Computed values

| crystal | symmetry | case | theory | result |
|---|---|---|---|---|
| ordered SnS1.2Te0.8 | P3m1 | +1.6% biaxial strain in the (0001) plane | vdW-DF-C09 | N(E) within ~0.4 eV of E_F 0.275 states/eV per atom |
| Mg6ZnAl | Amm2 | - | vdW-DF2 | N(E) within ~0.4 eV of E_F 0.395 states/eV per atom |
| Hf2CrSi2 | C2/m | spins alternating (010) planes | DFT (PBEsol) | N(E) within ~0.4 eV of E_F 0.656 states/eV per atom; largest atomic spin magnetic moment 0.831 μB; E − E(FM start) -3.13 meV per Cr atom |
| TaVSi6C8 | Pm | +1.5% uniaxial strain along [100] | DFT (PBEsol) | N(E) within ~0.4 eV of E_F 0.242 states/eV per atom; spin polarisation in the vicinity of the Fermi level 0.70 %; largest atomic spin magnetic moment 0.375 μB; strain energy per atom 2.714 meV per atom; uniaxial stress (+ tensile, − compressive) 5.707 GPa |
| C20H12N4NiS8 | P-1 | at 1 GPa | DFT-LDA | N(E) within ~0.4 eV of E_F 0.108 states/eV per atom; spin polarisation in the vicinity of the Fermi level -0.67 %; largest atomic spin magnetic moment 0.072 μB |
| IrCo2PdGa4 | C2/m | R-3m order | HSE06 hybrid DFT | N(E) within ~0.4 eV of E_F 0.246 states/eV per atom; spin polarisation in the vicinity of the Fermi level -2.34 %; largest atomic spin magnetic moment 1.643 μB |
| SrCuTeO6 | P-31c | - | MGGAC | N(E) within ~0.4 eV of E_F 0.490 states/eV per atom |
| In5AlN3As3 | P3m1 | on the lattice of In5AlN3P3 | r2SCAN meta-GGA | N(E) within ~0.4 eV of E_F 0.069 states/eV per atom |
| InB5N4P2 | P-6m2 | - | r2SCAN+rVV10 | N(E) within ~0.4 eV of E_F 0.132 states/eV per atom |
| Ir4Co4Si3Ge | Pm | - | DFT (PBEsol) | N(E) within ~0.4 eV of E_F 0.808 states/eV per atom; spin polarisation in the vicinity of the Fermi level -6.56 %; largest atomic spin magnetic moment 0.493 μB |
| HfZr2VSe8 | P2/m | - | r2SCAN+rVV10 | N(E) within ~0.4 eV of E_F 0.270 states/eV per atom; spin polarisation in the vicinity of the Fermi level 61.38 %; largest atomic spin magnetic moment 1.486 μB |
| B7N5P2 | R3m | +1.5% biaxial strain in the (11-20) plane, other dimensions held | DFT (PBEsol) | N(E) within ~0.4 eV of E_F 0.072 states/eV per atom; strain energy per atom 7.399 meV per atom; average in-plane stress (σ_xx + σ_yy)/2 (tensile > 0) 10.73 GPa |
| La10Ag8ZnCu | I4/mmm | - | r2SCAN meta-GGA | N(E) within ~0.4 eV of E_F 0.970 states/eV per atom |
| Ti6O | P-31c | +2% biaxial strain in the (0001) plane | r2SCAN meta-GGA | N(E) within ~0.4 eV of E_F 0.783 states/eV per atom; strain energy per atom 10.53 meV per atom; average in-plane stress (σ_xx + σ_yy)/2 (tensile > 0) 5.469 GPa |
| La4Zn4SiGe3 | C2 | - | r2SCAN meta-GGA | N(E) within ~0.4 eV of E_F 0.484 states/eV per atom; polycrystalline shear modulus in the Voigt-Reuss-Hill approximation 55.67 GPa; Hill-averaged Young's modulus 134.0 GPa; Poisson's ratio from the Hill-averaged bulk and shear moduli 0.203; polycrystalline longitudinal sound velocity 4.827 km s⁻¹; S-wave velocity of the polycrystalline material 2.945 km s⁻¹ |
| WHfS2Te2 | P-3m1 | on the lattice of WMoS2Te2 | HSE06+D3(BJ) | N(E) within ~0.4 eV of E_F 0.404 states/eV per atom |
| TaNb2WC4 | R3m | R3m order with 10% unlike pairs | r2SCAN meta-GGA | N(E) within ~0.4 eV of E_F 0.370 states/eV per atom |
| Hf2CoNiSi2Ge2 | Pm | Pm order with 50% unlike pairs | HSE06 hybrid DFT | N(E) within ~0.4 eV of E_F 0.280 states/eV per atom |
| Ir3Rh3Pt2Al8 | Fmm2 | Fmm2 order with 57% unlike pairs | rev-vdW-DF2 | N(E) within ~0.4 eV of E_F 0.276 states/eV per atom |
| ZrTi3Co2Ni2Ge4 | Pm | at 1.5 GPa | r2SCAN+rVV10 | N(E) within ~0.4 eV of E_F 0.677 states/eV per atom |
| Ca2Ag7AuP4 | Pm | - | DFT-LDA | N(E) within ~0.4 eV of E_F 0.178 states/eV per atom |
| VAu2 | Cmcm | -3% uniaxial strain along [100] | DFT (PBEsol) | N(E) within ~0.4 eV of E_F 0.927 states/eV per atom; largest atomic spin magnetic moment 1.831 μB; strain energy per atom 8.043 meV per atom; uniaxial stress (+ tensile, − compressive) -6.907 GPa |
| V2RuPt | Cmmm | - | BLYP | N(E) within ~0.4 eV of E_F 0.855 states/eV per atom |
| HfMo3V2N6 | P3m1 | - | optB88-vdW | N(E) within ~0.4 eV of E_F 0.450 states/eV per atom |
| Mn2Ag2AsS6 | C2/c | - | HSE06 hybrid DFT | N(E) within ~0.4 eV of E_F 0.212 states/eV per atom; spin polarisation in the vicinity of the Fermi level 96.43 % |
| Nb3HfO8 | Pmmm | +2% uniaxial strain along [100], other dimensions held | DFT (PBEsol) | N(E) within ~0.4 eV of E_F 0.503 states/eV per atom; strain energy per atom 5.167 meV per atom; uniaxial stress (+ tensile, − compressive) 7.186 GPa |
| La3InN2 | P63/mmc | on the lattice of Y3InN2 | r2SCAN meta-GGA | N(E) within ~0.4 eV of E_F 0.611 states/eV per atom |
| titanium aluminum carbide 312 | P63/mmc | -1% biaxial strain in the (11-20) plane | HSE06 hybrid DFT | N(E) within ~0.4 eV of E_F 0.221 states/eV per atom; strain energy per atom 3.245 meV per atom; average in-plane stress (σ_xx + σ_yy)/2 (tensile > 0) -4.257 GPa |
| Sr3FeNb2O9 | P-3m1 | - | r2SCAN+rVV10 | N(E) within ~0.4 eV of E_F 0.157 states/eV per atom; spin polarisation in the vicinity of the Fermi level -96.00 %; largest atomic spin magnetic moment 3.780 μB |
| Pb3SnCd2Te6 | P-3m1 | P-3m1 order with 0% unlike pairs | DFT (PBEsol) | N(E) within ~0.4 eV of E_F 0.150 states/eV per atom; energy difference ΔE with respect to the P3m1 ordered configuration -0.323 meV per atom |
| CoNi2Sn8 | P-1 | - | r2SCAN meta-GGA | N(E) within ~0.4 eV of E_F 0.443 states/eV per atom; polycrystalline shear modulus in the Voigt-Reuss-Hill approximation 31.07 GPa; Hill-averaged Young's modulus 82.33 GPa; Poisson's ratio from the Hill-averaged bulk and shear moduli 0.325; polycrystalline longitudinal sound velocity 3.915 km s⁻¹; S-wave velocity of the polycrystalline material 1.993 km s⁻¹ |
| Fe3N2 | I4/mmm | no spin | rSCAN | N(E) within ~0.4 eV of E_F 1.466 states/eV per atom |